AlBAs2 (R3m), -3% uniaxial strain along [1-100]
functional: rMGGAC
calculated bandgap energy: 0.7 eV

NaLiZnTe2 (P3m1)
functional: CAM-B3LYP
calculated bandgap energy: 4.3 eV